Simulation summary

1. Fe3Pb [P4mm, No. 99]: DFT (r2SCAN) (remark: not the ground state) formation energy from the elements 0.46 eV per atom